Calculated properties

Q: What does r²SCAN give for Zn3MoN4 (space group Pbca)?
A: The shear modulus is 58 GPa and the Young's modulus is 155 GPa.

Task: estimate the r²SCAN result for Fe5Al4 (space group No. 139).
Answer: shear modulus 62 GPa and Young's modulus 161 GPa

Q: What does r²SCAN give for Al8Mo11ReN24 (space group No. 5)?
A: The shear modulus is 201 GPa and the Young's modulus is 487 GPa.

Task: estimate the r²SCAN result for Ge2MoN4 (space group P-6m2).
Answer: shear modulus 60 GPa and Young's modulus 147 GPa

Task: estimate the r²SCAN result for NaCa2LaFe2O6(TeO3) (space group No. 4).
Answer: shear modulus 27 GPa and Young's modulus 68 GPa

Task: estimate the r²SCAN result for BeAl4B2O10 (space group No. 14).
Answer: shear modulus 157 GPa and Young's modulus 387 GPa

Task: estimate the GGA-PBEsol result for Tm6ZnSb2 (space group P-62m).
Answer: shear modulus 37 GPa and Young's modulus 95 GPa

Task: estimate the r²SCAN result for LiCa2LaSeS3 (space group Pnma).
Answer: shear modulus 30 GPa and Young's modulus 72 GPa

Task: estimate the r2SCAN+U result for Zn2NiFe3O8 (space group C2/m).
Answer: shear modulus 72 GPa and Young's modulus 191 GPa

Task: estimate the r2SCAN+rVV10 result for SbSe2 (space group No. 12).
Answer: shear modulus 17 GPa and Young's modulus 42 GPa

Task: estimate the r2SCAN+rVV10 result for Ba2PdGaSiP (space group Pmm2).
Answer: shear modulus 37 GPa and Young's modulus 93 GPa

Task: estimate the r²SCAN result for zircon-type thorium germanate.
Answer: shear modulus 56 GPa and Young's modulus 152 GPa